Computed values

AM05 gives Cr₃Ge (#223) (uniaxially strained by -1% along [111]) a density of states within about 0.2 eV of the Fermi level of 0.742 states/eV per atom, an energy relative to the unstrained cell of 1.302 meV/atom and a uniaxial stress, positive in tension of -3.567 GPa.

r2SCAN gives Hg2PbBi5 (Cm) (+2.4% biaxial strain in the (010) plane) a density of states within about 0.2 eV of the Fermi level of 0.459 states/eV per atom.

WC predicts that Hf₂Co₃NiSi₄ (#21) has a density of states within about 0.2 eV of the Fermi level of 0.610 states/eV per atom.

r²SCAN+D3(BJ) gives NbZnGa (#194) a density of states within about 0.2 eV of the Fermi level of 0.726 states/eV per atom.

vdW-DF-cx+SOC predicts that CoZn (#123) has a density of states within about 0.2 eV of the Fermi level of 1.538 states/eV per atom, a largest spin moment on one atom of 1.115 μB and a largest orbital moment on one atom, in size of 0.091 μB.

PBEsol gives Fe₄ZnGa₃ (#166) (uniaxially strained by -0.8% along [11̄00]) a density of states within about 0.2 eV of the Fermi level of 1.180 states/eV per atom, a spin polarisation near the Fermi level of -74.63 %, a largest spin moment on one atom of 1.299 μB, an energy relative to the unstrained cell of 0.454 meV/atom and a uniaxial stress, positive in tension of -1.610 GPa.

PBEsol predicts that Fe6AlGaB (P-6) (no spin) has a density of states within about 0.2 eV of the Fermi level of 1.783 states/eV per atom and an energy relative to the ferromagnetic start of 250.7 meV per Fe atom.

r²SCAN+D3(BJ)-ATM+SOC predicts that Sc₄SnBiTe₂ (#10) has a density of states within about 0.2 eV of the Fermi level of 0.349 states/eV per atom.

r2SCAN predicts that Ag2Cu3In5 (P3m1) (remark: doubtful) has a density of states within about 0.2 eV of the Fermi level of 0.322 states/eV per atom.

MGGAC predicts that Cr₇Ir (#123) (remark: doubtful) has a density of states within about 0.2 eV of the Fermi level of 0.442 states/eV per atom, a spin polarisation near the Fermi level of 50.04 % and a largest spin moment on one atom of 2.561 μB.

N12 predicts that Ti₃SnN (#63) has a density of states within about 0.2 eV of the Fermi level of 0.627 states/eV per atom.

r²SCAN+SOC gives Nb₆Mg₃Ag (#38) (keeping the Nb₆AgHg₃ lattice) a density of states within about 0.2 eV of the Fermi level of 0.712 states/eV per atom.

SOGGA11 gives Zr₃SiP (#63) a density of states within about 0.2 eV of the Fermi level of 0.709 states/eV per atom.

r²SCAN+SOC gives PrTiGe (P4/nmm) (+0.8% biaxial strain in the (100) plane) (remark: doubtful) a density of states within about 0.2 eV of the Fermi level of 1.120 states/eV per atom.

r²SCAN+SOC gives ScTa₂Ga₄ (#139) ((001) biaxial strain, ε = +0.75%) a density of states within about 0.2 eV of the Fermi level of 0.354 states/eV per atom, an energy relative to the unstrained cell of 1.722 meV/atom and a mean in-plane stress, positive in tension of 2.154 GPa.

WC gives Mg₃La₄Sn (#166) (keeping the Mg₃Y₄Sn lattice) a density of states within about 0.2 eV of the Fermi level of 0.823 states/eV per atom.

SCAN gives Nb₂VSi₂ (#127) a density of states within about 0.2 eV of the Fermi level of 0.649 states/eV per atom.

r2SCAN predicts that Au₂Ag₃ (#71) (+3.6% [010]/[100] shear strain) has a density of states within about 0.2 eV of the Fermi level of 0.236 states/eV per atom, an energy relative to the unstrained cell of 2.955 meV/atom and a shear stress of 1.463 GPa.

PBEsol gives Zr₃O (#182) ((0001) biaxial strain, ε = -1%) a density of states within about 0.2 eV of the Fermi level of 0.708 states/eV per atom, an energy relative to the unstrained cell of 2.787 meV/atom and a mean in-plane stress, positive in tension of -2.567 GPa.

r2SCAN gives PdNiCuSn (Pmmm) (+2.4% shear strain between [001] and [010]) a density of states within about 0.2 eV of the Fermi level of 0.412 states/eV per atom, a mean Fermi velocity of 6.224 10⁵ m/s, an energy relative to the unstrained cell of 1.403 meV/atom and a shear stress of 1.396 GPa.

r2SCAN predicts that Ta (Fm-3m) has a density of states within about 0.2 eV of the Fermi level of 1.107 states/eV per atom and a mean Fermi velocity of 5.850 10⁵ m/s.

r2SCAN predicts that Hf₃TiCu₂ (#38) has a density of states within about 0.2 eV of the Fermi level of 0.494 states/eV per atom.

PBEsol predicts that MAX-phase Zr₂InN (+1.6% biaxial strain in (0001), no Poisson relaxation) has a density of states within about 0.2 eV of the Fermi level of 0.433 states/eV per atom, an energy relative to the unstrained cell of 8.352 meV/atom and a mean in-plane stress, positive in tension of 4.836 GPa.

PBEsol predicts that CoAu₅Ga₂Bi₂ (#156) has a density of states within about 0.2 eV of the Fermi level of 0.440 states/eV per atom.